Calculated properties

crystal; space group; functional; mean distance from the Sc site to its first shell of neighbours [Å]
monoclinic scandium aluminate (ScAlO3); No. 8; PBEsol; 2.028